Calculated properties

Crystal	Space group	Case	Theory	Energy relative to the unstrained structure [meV atom⁻¹]	⟨σ$_∥$⟩ (tension positive) [GPa]
Al$_8$C$_3$Si$_3$	Cm, no. 8	+3% biaxial strain in the (001) plane	MACE-MPA-0 (machine-learned potential)	9.018	2.650